Calculated properties

At the transition-state theory on HSE06-D3(BJ)//r²SCAN+rVV10 with a ωB97M-V cluster correction level, the reaction O-WF5* + HCOOH → O-WF4(O2CH)* + HF (co-reactant's ligand exchange; following O-H* + WF6 → O-WF5* + HF; the grafted W is bonded to one O of the surface) on hydroxylated α-cristobalite SiO2(101) (single silanols, 4.9 OH/nm²) (1.63 nm² surface cell) (remark: r2SCAN+rVV10 missed its lab check on barriers; a higher saddle may lie on the way; the products lie above the transition state) shows a log10 of the barrier-crossing rate in s⁻¹ per vacant site from the gas phase at 100 °C and 1 Torr of -4.2, a log10 of the barrier-crossing rate in s⁻¹ per vacant site from the gas phase at 200 °C and 1 Torr of -3.2, a log10 of the barrier-crossing rate in s⁻¹ per vacant site from the gas phase at 300 °C and 1 Torr of -2.5, a log10 of the barrier-crossing rate in s⁻¹ per vacant site from the gas phase at 400 °C and 1 Torr of -2.0, a log10 k for the surface reaction of the adsorbed reactant (k in s⁻¹, 100 °C) of -3.0 and a log10 k for the surface reaction of the adsorbed reactant (k in s⁻¹, 200 °C) of 0.1. At the transition-state theory on r²SCAN+rVV10 level, the etch step (*Ge)(*GeH)2Ge(NH2) + HCl(g) → (*Ge)(*GeH)GeCl(NH2) + *GeH2 (HCl breaking the Ge-Ge chain bond) on (110)-oriented germanium in which every top surface atom carries one H atom (1.36 nm² supercell) (remark: this method missed its lab check on barriers; a higher saddle may lie on the way) shows a log₁₀ of the barrier-crossing rate (s⁻¹ per free site) from the gas phase at 25 °C and 1 Torr of -19.8, a log₁₀ of the barrier-crossing rate (s⁻¹ per free site) from the gas phase at 250 °C and 1 Torr of -10.2 and a log₁₀ of the barrier-crossing rate (s⁻¹ per free site) from the gas phase at 600 °C and 1 Torr of -4.9. According to transition-state theory on RPBE//r²SCAN+rVV10, the reaction B(CH3)3(g) → B(CH3)2* + CH3* (dissociative adsorption; the two halves go to the two atoms of one dimer) at whichever two nearby dimer atoms give the lowest path (bare Si and bare Si) on bare Si(001) slab with 2×1 surface periodicity (2.36 nm² surface cell) (remark: r2SCAN+rVV10 missed its lab check on barriers) has a log10 of the barrier-crossing rate in s⁻¹ per vacant site from the gas phase at 400 °C and 1 Torr of -3.4, a log10 of the barrier-crossing rate in s⁻¹ per vacant site from the gas phase at 600 °C and 1 Torr of -2.6, a log10 of the barrier-crossing rate in s⁻¹ per vacant site from the gas phase at 800 °C and 1 Torr of -2.0 and a log10 of the barrier-crossing rate in s⁻¹ per vacant site from the gas phase at 1000 °C and 1 Torr of -1.6. According to transition-state theory on r²SCAN+rVV10, the reaction OH* + NH3 → NH2* + H2O (surface group's replacement) on anatase TiO2(001) surface hydroxylated with 4.7 singly coordinated (terminal) OH per nm² (surface cell area 1.28 nm²) (remark: not checked against measurements; a barrierless path may exist; the barrier may be largely the molecule's release from another site; the products lie above the transition state) has a log10 r (r in s⁻¹ per free site), from the gas phase at 1 Torr and 100 °C of -2.6, a log10 r (r in s⁻¹ per free site), from the gas phase at 1 Torr and 200 °C of -1.6, a log10 r (r in s⁻¹ per free site), from the gas phase at 1 Torr and 300 °C of -0.9, a log10 r (r in s⁻¹ per free site), from the gas phase at 1 Torr and 400 °C of -0.4, a log10 k (s⁻¹) for barrier crossing from the adsorbed state, 100 °C of -2.1 and a log10 k (s⁻¹) for barrier crossing from the adsorbed state, 200 °C of 1.1. According to transition-state theory on HSE06-D3(BJ)//r²SCAN+rVV10, the reaction OH* + N2H4 → NHNH2* + H2O (surface group's replacement) on hydroxylated hexagonal La2O3(0001), with 10.0 OH per nm² (1.20 nm² cell) (remark: not checked against measurements; the barrier may be largely the molecule's release from another site; the products lie above the transition state; the saddle may be that of another motion) has a log10 r (r in s⁻¹ per free site), from the gas phase at 1 Torr and 100 °C of -2.6, a log10 r (r in s⁻¹ per free site), from the gas phase at 1 Torr and 200 °C of -1.9, a log10 r (r in s⁻¹ per free site), from the gas phase at 1 Torr and 300 °C of -1.4, a log10 r (r in s⁻¹ per free site), from the gas phase at 1 Torr and 400 °C of -1.0, a log10 k (s⁻¹) for barrier crossing from the adsorbed state, 100 °C of -1.7 and a log10 k (s⁻¹) for barrier crossing from the adsorbed state, 200 °C of 1.3. According to transition-state theory on RPBE//r²SCAN+rVV10, the reaction Si2H6(g) → SiH3* + SiH3* (dissociative adsorption; SiH3 goes to the Al atom and SiH3 to the As atom) at two bonded surface atoms (bare Al and bare As) on bare AlAs(110) (1.36 nm² surface cell) (remark: r2SCAN+rVV10 missed its lab check on barriers) has a log10 of the barrier-crossing rate in s⁻¹ per vacant site from the gas phase at 400 °C and 1 Torr of -8.2, a log10 of the barrier-crossing rate in s⁻¹ per vacant site from the gas phase at 550 °C and 1 Torr of -6.3 and a log10 of the barrier-crossing rate in s⁻¹ per vacant site from the gas phase at 700 °C and 1 Torr of -5.0. According to transition-state theory on r²SCAN+rVV10, the etch step HCl(g) → Cl (on 1 Ga) + H (on 1 O) (HCl splitting its H-Cl bond, starting over Ga and O) on fluorinated β-Ga2O3(010), with 2.9 terminal F and 8.7 bridging F per nm² (1.37 nm² cell) (remark: not checked against measurements; the surface is metastable, as it has a lower form) has a log₁₀ of the barrier-crossing rate (s⁻¹ per free site) from the gas phase at 600 °C and 1 Torr of 4.0, a log₁₀ of the surface reaction rate constant k (s⁻¹) from the adsorbed state at 25 °C of 5.3, a log₁₀ of the surface reaction rate constant k (s⁻¹) from the adsorbed state at 250 °C of 8.4 and a log₁₀ of the surface reaction rate constant k (s⁻¹) from the adsorbed state at 600 °C of 10.1. At the transition-state theory on HSE06-D3(BJ)//r²SCAN+rVV10 with a CCSD(T) cluster correction level, the etch step (*GeH)(*Si)2Si(OH) + HF(g) → (*GeH)(*Si)2SiF + H2O(g) (HF replacing OH) on Si0.5Ge0.5(100) with coadsorbed OH (on every dimer Si) and H (on every dimer Ge) in an alternating-side pattern along the row (Si site, nearest neighbors before the step: O 1.66 Å, Si 2.35 Å, Si 2.36 Å, Ge 2.47 Å, bond broken: 1.66 Å, cell area: 1.22 nm²) (remark: r2SCAN+rVV10 missed its lab check on barriers; one random arrangement of the alloy) shows a log₁₀ of the barrier-crossing rate (s⁻¹ per free site) from the gas phase at 25 °C and 1 Torr of -10.3, a log₁₀ of the barrier-crossing rate (s⁻¹ per free site) from the gas phase at 250 °C and 1 Torr of -5.0, a log₁₀ of the barrier-crossing rate (s⁻¹ per free site) from the gas phase at 600 °C and 1 Torr of -2.1, a log₁₀ of the surface reaction rate constant k (s⁻¹) from the adsorbed state at 25 °C of -9.8, a log₁₀ of the surface reaction rate constant k (s⁻¹) from the adsorbed state at 250 °C of -0.4 and a log₁₀ of the surface reaction rate constant k (s⁻¹) from the adsorbed state at 600 °C of 4.5. At the transition-state theory on r²SCAN+rVV10 level, the etch step F(g) → F (on the site's own C), with the surface's C-C parted (the first reaction of F• near the C-C back bond of (*C)2(*CF)CF) on F-terminated diamond(100)-(2×1) with one F per dimer atom (surface unit cell of 1.01 nm²) (remark: this method missed its lab check on barriers; another bond may react more easily; semilocal DFT tends to lower or remove radicals' barriers) shows a log10 r (r in s⁻¹ per free site) from the gas phase at 1 Torr, 25 °C of -32.8, a log10 r (r in s⁻¹ per free site) from the gas phase at 1 Torr, 250 °C of -17.2, a log10 r (r in s⁻¹ per free site) from the gas phase at 1 Torr, 600 °C of -8.8 and a log10 k (k in s⁻¹) at 25 °C, starting from the adsorbed state of -26.9. According to transition-state theory on r²SCAN+rVV10, the reaction AsH3(g) + Cl* → AsH2* + HCl(g) (exchange with a surface group; the molecule's H atom bonds to the surface group's Cl atom, and the rest of the molecule stays on the surface) at a surface Ga atom on otherwise clean GaP(001) 2×4 surface with mixed dimers (next to one H-capped P atom, supercell area 2.36 nm²) (remark: not checked against measurements; the barrier may be largely the molecule's release from another site; the products lie above the transition state) has a log10 of the barrier-crossing rate in s⁻¹ per vacant site from the gas phase at 400 °C and 1 Torr of -0.7, a log10 of the barrier-crossing rate in s⁻¹ per vacant site from the gas phase at 550 °C and 1 Torr of -0.2, a log10 of the barrier-crossing rate in s⁻¹ per vacant site from the gas phase at 700 °C and 1 Torr of 0.3, a log10 k for the surface reaction of the adsorbed reactant (k in s⁻¹, 400 °C) of 3.4, a log10 k for the surface reaction of the adsorbed reactant (k in s⁻¹, 550 °C) of 4.9 and a log10 k for the surface reaction of the adsorbed reactant (k in s⁻¹, 700 °C) of 6.0. According to transition-state theory on RPBE//r²SCAN+rVV10, the etch step (*N)2(*NH)Ge(NH2) + HCl(g) → (*N)2(*NH)GeCl + NH3(g) (HCl replacing NH2; Ge in place of the reacting Si atom) on β-Si3N4(0001) slab capped with 6.0 NH2/nm² and 6.0 NH/nm² (1.50 nm² supercell) (remark: r2SCAN+rVV10 missed its lab check on barriers; a higher saddle may lie on the way; the saddle covers only a later part of the step) has a log₁₀ of the barrier-crossing rate (s⁻¹ per free site) from the gas phase at 250 °C and 1 Torr of -5.9 and a log₁₀ of the barrier-crossing rate (s⁻¹ per free site) from the gas phase at 600 °C and 1 Torr of -2.4. According to transition-state theory on RPBE//r²SCAN+rVV10, the reaction SiH4(g) → SiH3* + H* (dissociative adsorption; SiH3 goes to the P atom and H to the In atom) at two top atoms that face each other across a trough (bare In and bare P) on bare InP(110) (1.47 nm² surface cell) (remark: r2SCAN+rVV10 missed its lab check on barriers) has a log10 of the barrier-crossing rate in s⁻¹ per vacant site from the gas phase at 400 °C and 1 Torr of -4.2, a log10 of the barrier-crossing rate in s⁻¹ per vacant site from the gas phase at 550 °C and 1 Torr of -3.0 and a log10 of the barrier-crossing rate in s⁻¹ per vacant site from the gas phase at 700 °C and 1 Torr of -2.1. At the transition-state theory on r²SCAN+rVV10 level, the ligand transfer F* + SOCl2 → Cl* + SOFCl, which hands Cl to a top Mg atom (originally bonded to 5 F) on (110) facet of MgF2 (surface unit cell of 1.58 nm²) (remark: this method missed its lab check on barriers; a lower path may exist; the products lie above the transition state) shows a log10 r (r in s⁻¹ per free site) from the gas phase at 1 Torr, 250 °C of -0.4, a log10 r (r in s⁻¹ per free site) from the gas phase at 1 Torr, 350 °C of -0.2, a log10 k (k in s⁻¹) at 150 °C, starting from the adsorbed state of -1.2, a log10 k (k in s⁻¹) at 250 °C, starting from the adsorbed state of 1.5 and a log10 k (k in s⁻¹) at 350 °C, starting from the adsorbed state of 3.3. At the transition-state theory on RPBE//r²SCAN+rVV10 level, the reaction Ge2H6(g) → Ge2H5* + H* (dissociative adsorption; Ge2H5 goes to the Ge atom and H to the Sn atom) at the two atoms of one dimer (bare Ge and bare Sn) on otherwise H-covered Ge(001)-2×1 (2.56 nm² cell) (remark: r2SCAN+rVV10 missed its lab check on barriers) shows a log10 r (r in s⁻¹ per free site), from the gas phase at 1 Torr and 300 °C of -8.6, a log10 r (r in s⁻¹ per free site), from the gas phase at 1 Torr and 400 °C of -7.1 and a log10 r (r in s⁻¹ per free site), from the gas phase at 1 Torr and 500 °C of -5.9. According to transition-state theory on rev-vdW-DF2//r²SCAN+rVV10, the reaction O-Ti(NMe2)3* + H2O → O-Ti(NMe2)2(OH)* + HNMe2 (co-reactant's ligand exchange; following O-H* + Ti(NMe2)4 → O-Ti(NMe2)3* + HNMe2; the grafted Ti is bonded to two O of the surface) on hydroxylated monoclinic ZrO2(-111), with 4.5 bridging OH per nm² (1.33 nm² cell) (remark: r2SCAN+rVV10 missed its lab check on barriers; a higher saddle may lie on the way; a lower path may exist; the barrier may be largely the molecule's release from another site) has a log10 of the barrier-crossing rate in s⁻¹ per vacant site from the gas phase at 200 °C and 1 Torr of -1.4, a log10 of the barrier-crossing rate in s⁻¹ per vacant site from the gas phase at 300 °C and 1 Torr of -0.9, a log10 of the barrier-crossing rate in s⁻¹ per vacant site from the gas phase at 400 °C and 1 Torr of -0.5, a log10 k for the surface reaction of the adsorbed reactant (k in s⁻¹, 100 °C) of -4.5, a log10 k for the surface reaction of the adsorbed reactant (k in s⁻¹, 200 °C) of -1.0 and a log10 k for the surface reaction of the adsorbed reactant (k in s⁻¹, 300 °C) of 1.4. At the transition-state theory on r²SCAN+rVV10 level, the reaction H2O(g) → OH* + H* (dissociative adsorption; OH goes to the In atom and H to the As atom) at two bonded surface atoms (bare In and bare As) on clean InAs (110) (surface cell area 1.57 nm²) (remark: this method missed its lab check on barriers) shows a log10 r (r in s⁻¹ per free site), from the gas phase at 1 Torr and 400 °C of -1.9, a log10 r (r in s⁻¹ per free site), from the gas phase at 1 Torr and 550 °C of -1.0, a log10 r (r in s⁻¹ per free site), from the gas phase at 1 Torr and 700 °C of -0.3, a log10 k (s⁻¹) for barrier crossing from the adsorbed state, 400 °C of 2.2, a log10 k (s⁻¹) for barrier crossing from the adsorbed state, 550 °C of 4.2 and a log10 k (s⁻¹) for barrier crossing from the adsorbed state, 700 °C of 5.5.